Computed values

At the B3PW91 level, B1 barium monoselenide shows a calculated minimum vertical band gap of 3.511 eV. In experiments on it, the smallest direct gap is 3.66 eV (NaCl type, single crystal, 2 K, direct gap at X point).